DFT results

Calculations on borosilicate glass (4 B : 15 Si) with a single Ni interstitial (charge +2, mean over cells' lowest sites) with r2SCAN meta-GGA (remark: the glass is a bond-switching model) yield a net atomic charge of Ni from Bader analysis of 1.36 e and a total magnetic moment of 2 Bohr magnetons.